Simulation summary

## Ni3 O6 Pa1 in #146
r2SCAN+U results
n-type DOS effective mass: 3.0 m_0
effective DOS Nc (T = 300 K): 1.3e+20 cm⁻³
energy difference from the first conduction band to the next with the same spin: 2.06 eV
effective hole mass: 3.2 m_0
mdh*: 3.6 m_0
effective valence band density of states (300 K): 1.7e+20 cm⁻³

## Rb4CaCd3F12 in Im-3m
r2SCAN results
n-type DOS effective mass: 0.52 m_0
effective DOS Nc (T = 300 K): 9.4e+18 cm⁻³
energy separation to the next conduction band: 2.69 eV
effective hole mass: 1.1 m_0
mdh*: 1.1 m_0
effective valence band density of states (300 K): 2.8e+19 cm⁻³

## H1 O7 Rb1 S2 in #14
r2SCAN results
n-type DOS effective mass: 0.64 m_0
effective DOS Nc (T = 300 K): 1.3e+19 cm⁻³
energy separation to the next conduction band: 0.57 eV
mdh*: 21 m_0
effective valence band density of states (300 K): 2.4e+21 cm⁻³
VB1–VB2 splitting: 0.00 eV

## Mg3AsP in P21/m
r2SCAN+rVV10 results
n-type DOS effective mass: 0.81 m_0
effective DOS Nc (T = 300 K): 1.8e+19 cm⁻³
energy separation to the next conduction band: 0.17 eV
effective hole mass: 1.0 m_0
mdh*: 1.8 m_0
effective valence band density of states (300 K): 6e+19 cm⁻³

## K1 P1 Pd1 S4 in #140
r2SCAN+rVV10 results
n-type DOS effective mass: 1.3 m_0
effective DOS Nc (T = 300 K): 3.9e+19 cm⁻³
energy separation to the next conduction band: 0.51 eV
effective hole mass: 2.1 m_0
mdh*: 2.1 m_0
effective valence band density of states (300 K): 7.9e+19 cm⁻³

## Ca4O3(OH)2 in P-3m1
r2SCAN+rVV10 results
n-type DOS effective mass: 2.2 m_0
effective DOS Nc (T = 300 K): 8.3e+19 cm⁻³
energy separation to the next conduction band: 0.76 eV
effective hole mass: 2.5 m_0
mdh*: 4.1 m_0
effective valence band density of states (300 K): 2.1e+20 cm⁻³

## Cl2 F2 Fe1 K2 in #12
r2SCAN+U results
n-type DOS effective mass: 0.85 m_0
effective DOS Nc (T = 300 K): 2e+19 cm⁻³
energy difference from the first conduction band to the next with the same spin: 0.12 eV
energy of the opposite-spin conduction band minimum above the CBM: 0.37 eV
effective hole mass: 27 m_0
mdh*: 20 m_0

## La2 Np1 Rb3 S6 in #12
r2SCAN+rVV10 results
n-type DOS effective mass: 1.4 m_0
effective DOS Nc (T = 300 K): 4.3e+19 cm⁻³
energy difference from the first conduction band to the next with the same spin: 0.23 eV
effective hole mass: 29 m_0
mdh*: 13 m_0
effective valence band density of states (300 K): 1.2e+21 cm⁻³

## double perovskite K2NaGaF6
r2SCAN results
n-type DOS effective mass: 0.56 m_0
effective DOS Nc (T = 300 K): 1e+19 cm⁻³
energy separation to the next conduction band: 3.46 eV
effective hole mass: 5.4 m_0
mdh*: 18 m_0
effective valence band density of states (300 K): 1.8e+21 cm⁻³

## Ba2P2Se6 in P21/c
r2SCAN+rVV10 results
n-type DOS effective mass: 2.6 m_0
effective DOS Nc (T = 300 K): 1.1e+20 cm⁻³
energy separation to the next conduction band: 0.00 eV
effective hole mass: 1.6 m_0
mdh*: 3.3 m_0
effective valence band density of states (300 K): 1.5e+20 cm⁻³

## Hf1 O8 P2 Sr1 in #15
r2SCAN results
n-type DOS effective mass: 4.2 m_0
effective DOS Nc (T = 300 K): 2.2e+20 cm⁻³
energy separation to the next conduction band: 0.00 eV
effective hole mass: 6.1 m_0
mdh*: 8.7 m_0
effective valence band density of states (300 K): 6.4e+20 cm⁻³

## C16H14N4O5 in P-1
r2SCAN+rVV10 results
n-type DOS effective mass: 3.4 m_0
effective DOS Nc (T = 300 K): 1.6e+20 cm⁻³
energy separation to the next conduction band: 0.03 eV
effective hole mass: 4.0 m_0
mdh*: 4.0 m_0
effective valence band density of states (300 K): 2e+20 cm⁻³

## Cu1 F4 Tl2 in #139
r2SCAN results
n-type DOS effective mass: 3.9 m_0
effective DOS Nc (T = 300 K): 2e+20 cm⁻³
energy difference from the first conduction band to the next with the same spin: 1.82 eV
effective hole mass: 1.8 m_0
mdh*: 3.8 m_0
effective valence band density of states (300 K): 1.8e+20 cm⁻³

## Er1 Mo2 O9 Sb1 in #15
r2SCAN results
n-type DOS effective mass: 3.4 m_0
effective DOS Nc (T = 300 K): 1.5e+20 cm⁻³
energy separation to the next conduction band: 0.04 eV
effective hole mass: 13 m_0
mdh*: 9.1 m_0
effective valence band density of states (300 K): 6.9e+20 cm⁻³

## Ag1 Al1 Br2 Cl2 in #1
r2SCAN+rVV10 results
n-type DOS effective mass: 0.40 m_0
effective DOS Nc (T = 300 K): 6.4e+18 cm⁻³
energy separation to the next conduction band: 1.83 eV
effective hole mass: 4.5 m_0
mdh*: 5.2 m_0
effective valence band density of states (300 K): 3e+20 cm⁻³

## Cr1 H6 K1 Na2 in #14
r2SCAN results
n-type DOS effective mass: 0.50 m_0
effective DOS Nc (T = 300 K): 8.9e+18 cm⁻³
energy difference from the first conduction band to the next with the same spin: 0.52 eV
energy of the opposite-spin conduction band minimum above the CBM: 0.78 eV
mdh*: 33 m_0
effective valence band density of states (300 K): 4.7e+21 cm⁻³